Simulation summary

(110) CsCl-type RbBr surface, 14.4 Å thin film / PBE0@PBE / calculated smallest direct gap: 5.612 eV; vs experimental value: bulk RbBr (NaCl structure, Fm-3m): band gap 7.51 eV
(100) ordered Hf$_{0.5}$Zr$_{0.5}$O$_{2}$ surface (Pmmn), 7.1 Å thin film / HSE06@PBE / calculated smallest direct gap: 5.484 eV